Compound	Space group	Case	Functional	Remark	Result
orthorhombic SrHfO3	Pnma	vacancy on the O sublattice, Wyckoff 4c, x = 0.48, y = 0.25, z = 0.57	HSE06 hybrid DFT	further charges may be stable	free-to-bound emission linewidth at 300 K (hole capture in charge state +1) 0.63 eV
Ruddlesden-Popper Sr2SnO4	I4/mmm	Al on Sn's site	r2SCAN with HSE06 band edges	further charges may be stable	emission bandwidth at 300 K for electron capture by a center of charge 0 0.69 eV
ScVO4	Cmcm	F substituting for O, Wyckoff site 8f, x = 0, y = 0.24, z = 0.04	r2SCAN with HSE06 band edges	further charges may be stable	free-to-bound emission linewidth at 300 K (hole capture in charge state 0) 0.76 eV
Ag2GeTeS2	Imm2	Sb on Ge's site	r2SCAN+rVV10 with HSE06 band edges	-	free-to-bound emission linewidth at 300 K (hole capture in charge state 0) 0.28 eV
Ta3N5	Cmcm	Ru substituting for Ta, Wyckoff site 8f, x = 0, y = 0.13, z = 0.56	HSE06 hybrid DFT	-	free-to-bound emission linewidth at 300 K (hole capture in charge state -1) 0.46 eV
Ti3O3N2	Cmcm	Cr substituting for Ti, Wyckoff site 8f, x = 0, y = 0.14, z = 0.55	r2SCAN with HSE06 band edges	-	emission bandwidth at 300 K for electron capture by a center of charge 0 0.54 eV
Cs2Ni3S4	P6_3/mmc	F substituting for S, 4f site at (1/3, 2/3, 0.65)	r2SCAN+rVV10 with HSE06 band edges	-	emission bandwidth at 300 K for electron capture by a center of charge +1 0.33 eV
zincblende GaN	F-43m	Fe substituting for Ga	r2SCAN with HSE06 band edges	-	emission bandwidth at 300 K for electron capture by a center of charge +1 0.41 eV
LaInGeS4	P2_1	vacancy on the Ge sublattice	r2SCAN+rVV10 with HSE06 band edges	-	emission bandwidth at 300 K for electron capture by a center of charge -1 0.43 eV
h-BN	P63/mmc	N vacancy	r2SCAN+rVV10 with HSE06 band edges	The perfect crystal gains by a distortion that a defect or a carrier set off in another calculation, so it is probably unstable at 0 K, and these numbers are for the undistorted form	free-to-bound emission linewidth at 300 K (hole capture in charge state 0) 0.58 eV
orthorhombic Sb2Se3	-	In substituting for Sb, Wyckoff 4c, x = 0.36, y = 0.25, z = 0.96	r2SCAN+rVV10 with HSE06 band edges	further charges may be stable	free-to-bound emission linewidth at 300 K (hole capture in charge state -2) 0.30 eV
anatase TiO2	I4_1/amd	Mo substituting for Ti	r2SCAN with HSE06 band edges	further charges may be stable	free-to-bound emission linewidth at 300 K (hole capture in charge state +1) 0.63 eV
SnS2	R-3m	N substituting for S, Wyckoff 6c, x = 0, y = 0, z = 0.14	r2SCAN+rVV10 with HSE06 band edges	-	free-to-bound emission linewidth at 300 K (hole capture in charge state -1) 0.42 eV
CdBe2Se3	Fdd2	Li substituting for Cd	r2SCAN with HSE06 band edges	further charges may be stable	emission bandwidth at 300 K for electron capture by a center of charge 0 0.41 eV
β-Si3N4	-	Mg substituting for Si	HSE06 hybrid DFT	further charges may be stable	emission bandwidth at 300 K for electron capture by a center of charge -1 0.69 eV
ordered ZnGe0.5Si0.5N2	P2_1	Li substituting for Zn, Wyckoff site 2a, x = 0.08, y = 0, z = 0.37	r2SCAN with HSE06 band edges	further charges may be stable	emission bandwidth at 300 K for electron capture by a center of charge 0 0.56 eV